DFT results

one-shot HSE06 on r2SCAN+rVV10 orbitals and geometries run on a free-standing (001) film of 6 cation layers cut from polar orthorhombic (Pca21) Hf0.5Zr0.5O2, polar axis c, Hf and Zr in alternate planes, at -1.5% biaxial strain, with 1 × (OH⁻ added on the positive face and H⁺ added on the negative face) per 26 Å² cell (remark: not checked against measurements) finished: γ_surf (mean of both faces, relative to the equally strained crystal and free H2O at 0 K) = 1.23 J m-2, energy relative to the bulk monoclinic (P21/c) phase without strain and free H2O at 0 K = 416.3 meV per cation, energy of the equally strained parent crystal relative to the unstrained bulk monoclinic (P21/c) phase = 88.9 meV per cation
r2SCAN+rVV10//rev-vdW-DF2 run on VSi2(10-11) in P6222, outer planes as cut: VSi/V/VSi/Si at depths of 0.0/0.6/1.1/1.7 Å (remark: not checked against measurements) finished: γ_surf (at mid-range chemical potentials) = 3.00 J m-2
r2SCAN+rVV10 run on a free-standing (10-10) film of 6 cation layers cut from wurtzite (P63mc) ZnO, 2×1 cell, with 1 × (3 O replaced by 2 N) on each face per 34 Å² cell (remark: not checked against measurements) finished: γ_surf (mean of both faces, relative to the crystal and free NH3 and H2O at 0 K) = 3.39 J m-2, energy relative to the bulk wurtzite (P63mc) phase and free NH3 and H2O at 0 K = 593.2 meV per cation, ΔE per 3 O → 2 N substitution (vs. bare film, NH3 in, H2O out, negative if favorable) = 4.408 eV, absolute difference in E_vac between the top and bottom surfaces = 0.01 eV, Δ(E_vac − E_VBM) relative to the bare film (bulk VBM, mean of the two faces) = -0.58 eV
LDA on r2SCAN+rVV10 geometries run on slab model of the monoclinic ZrO2 (110) surface (P21/c, free-standing, 7 cation layers), before adsorption (remark: not checked against measurements) finished: γ_surf (mean of both faces) = 1.80 J m-2, relative energy with the bulk monoclinic (P21/c) phase set to zero = 617.3 meV per cation, absolute difference in E_vac between the top and bottom surfaces = 0.06 eV
r2SCAN on r2SCAN+rVV10 geometries run on a free-standing (111) film of 3 cation layers cut from polar orthorhombic (Pca21) HfO2, polar axis c, 1×2 cell, with 1 × (O²⁻ added on the positive face and O²⁻ taken off on the negative face) per 90 Å² cell (remark: not checked against measurements) finished: γ_surf (mean of both faces) = 1.44 J m-2, relative energy with the bulk monoclinic (P21/c) phase set to zero = 732.2 meV per cation, relative energy of the parent bulk polymorph, referenced to bulk monoclinic P21/c = 61.7 meV per cation, (E − E_bare)/N for N charge pairs placed on the film's surfaces = 0.085 eV, vacuum level difference between the polar faces (positive minus negative) = 0.21 eV
r2SCAN on r2SCAN+rVV10 geometries run on free-standing (110)-oriented anatase TiO2 film (I41/amd, 13 cation layers thick), before adsorption (remark: not checked against measurements) finished: γ_surf (mean of both faces) = 1.34 J m-2, absolute difference in E_vac between the top and bottom surfaces = 0.01 eV